DFT (LDA) run on Cs3As2Cl9 (P-3m1) finished: volume per atom = 26.2 A^3/atom
DFT-PBEsol run on InGaAsSb (P4mm) finished: volume per atom = 25.2 A^3/atom
DFT-PBEsol run on Fe1 Ga2 Si1 (#194), (0001) in-plane biaxial strain of -1.2% finished: volume per atom = 13.2 A^3/atom
optB88-vdW run on Ba2 Ca1 Sb2 Sc1 (#115) finished: volume per atom = 35.7 A^3/atom